First-principles data

According to r²SCAN, Y5Ga4 [C2/m] (on the lattice of La5Ga4) has an average DOS within approximately ±0.2 eV of the Fermi level of 0.770 states/eV per atom.